DFT results

[B2GP-PLYP-D3(BJ)//ωB97X-D3(BJ)] F-loss channel forming AlI2⁻ in DEA to gaseous AlFI2 (remark: not checked against measurements): thermochemical threshold energy at 0 K = 3.84 eV
[r2SCAN] Ga atom inserted into amorphous Al2O3, charge state +2, EF at midgap, averaged over the lowest-energy site of each cell (remark: not checked against measurements; a learned potential made the glass): solution energy (against bulk Ga) = 1.67 eV, solution energy (against a free Ga atom) = -1.17 eV